[PBEsol at r2SCAN's lattice] cubic diamond (carbon), complex formed by substitutional Si and substitutional N, charge -1, Cs symmetry, local vibrational mode: the 2nd highest of 2: harmonic frequency = 1353 cm^-1
[rev-vdW-DF2] Ru(0001) (clean), band of the Al-C stretch of CH3 bonded to Al (mixed with the rock of CH3 bonded to Al; one mode per cell) at the reacting site after the step AlMe3 → AlMe2* + Me*, computational cell 1.0 nm² in area (remark: such values missed their lab check in r2SCAN+rVV10; the product may have lower forms): harmonic vibrational frequency = 640 cm^-1
[GGA-PBEsol] low-cristobalite SiO2(101) (single-silanol coverage: 4.9 nm⁻²), band of the antisymmetric N-C stretch of CH2 bonded to C and N (mixed with the rock of CH3 bonded to C; 3 modes per cell) at the reacting site after the step O-H* + Hf(NEt2)4 → O-Hf(NEt2)3* + HNEt2, computational cell 1.6 nm² in area (remark: such values missed their lab check in r2SCAN+rVV10; the product may have lower forms): intensity-weighted ⟨ν̃_harm⟩ = 1137 cm^-1
[GGA-PBEsol] bare Rh(111), band of the symmetric C-H stretch of CH3 bonded to C (the higher in wavenumber of 2 such; one mode per cell) at the reacting site after the step ZnEt2 → ZnEt* + Et*, 1.0 nm² cell (remark: such values missed their lab check in r2SCAN+rVV10; the product may have lower forms): harmonic vibrational frequency = 2926 cm^-1
[r²SCAN] wurtzite GaN (space group P63mc), B on Ga's site next to Mn on Ga's site, charge -1, C1 symmetry, local vibrational mode: the 4th highest of 7, mainly a stretch of N-B, in a phonon gap (remark: its lab check passed, but had no case like this): harmonic frequency = 504 cm^-1, harmonic frequency ω with nitrogen-15 substituted for one nitrogen-14 atom at a distance of 1.71 Å from the defect's boron = 498 cm^-1
[r2SCAN+rVV10] silicon (100)-(2×1) surface with one NH2 group and one hydrogen atom per dimer and the groups lined up on one side of the row, band of the rock of CH3 bonded to C (mixed with the rock of CH2 bonded to C and N; the lower in wavenumber of 2 such; 2 modes per cell) at the reacting site after the step N-H* + Hf(NEtMe)4 → N-Hf(NEtMe)3* + HNEtMe, computational cell 1.2 nm² in area (remark: the product may have lower forms): intensity-weighted ⟨ν̃_harm⟩ = 789 cm^-1, harmonic wavenumber after deuteration (H → D) = 583 cm^-1
[rev-vdW-DF2] W(110) covered by half a monolayer of O in 3-fold hollow sites with (2×1) periodicity, band of the umbrella of CH3 bonded to Si (3 modes per cell) at the reacting site after the step SiMe3(NMe2) → SiMe3* + NMe2*, computational cell 1.1 nm² in area (remark: such values missed their lab check in r2SCAN+rVV10; the product may have lower forms): intensity-weighted ⟨ν̃_harm⟩ = 1243 cm^-1
[r2SCAN+rVV10] a-InGaZnO4 surface at a coverage of 6.9 OH/nm², band of the In-O stretch of OH bonded to Ga and In (mixed with the Ga-O stretch of OH bonded to Ga and In; one mode per cell) at the reacting site before the step O-H* + O-AlMe2* → (O)2AlMe* + CH4 (earlier: AlMe3 monomer binds at O-H and loses Me as CH4), computational cell 1.2 nm² in area (remark: such values missed their lab check in r2SCAN+rVV10; one small patch, and a learned potential made the glass; noisy force constants; less sure, as it couples to atoms that were held): harmonic vibrational frequency = 464 cm^-1, harmonic wavenumber after deuteration (H → D) = 415 cm^-1